Q: What does GGA-PBE give for Ni Σ5(100) twist with two S?
A: The boundary energy σGB is -0.545 J/m2, the ΔE_seg is -1.57 eV per solute, the GB embrittlement potency is 1.71 eV per solute and the energy of segregation of the least tightly bound solute is -1.57 eV.